DFT results

orthorhombic tungsten ditelluride by MS-PBEl (remark: doubtful: it includes the strain energy of another functional's geometry) -> formation enthalpy -0.10 eV per atom; vs observed: formation enthalpy = -38 kJ/mol (single crystal, 298.15 K, fluorine combustion calorimetry)
Sc₄MgCaO₈ (R3m), scandium-site titanium (4-fold site), 1 out of 16 by r²SCAN -> net spin magnetic moment per cell 1 Bohr magnetons, maximum site-projected spin moment 0.653 Bohr magnetons